Simulation summary

With r²SCAN+U, we obtain for orthorhombic SrMnO(BO₃) (Pnma) an average phonon frequency of the Sr atoms of 143 cm-1, an average phonon frequency of the Mn atoms of 280 cm-1, an average phonon frequency of the B atoms of 876 cm-1 and an average phonon frequency of the O atoms of 475 cm-1. Calculations on Mg2Mn2Ta2O9 (P-3c1) with r²SCAN+U yield a vibrational free energy at 50 K of 67 meV/atom, a vibrational free energy at 100 K of 65 meV/atom, a vibrational free energy at 200 K of 57 meV/atom, a vibrational free energy at 298 K of 42 meV/atom, a vibrational free energy at 600 K of -42 meV/atom and a vibrational free energy at 1000 K of -209 meV/atom.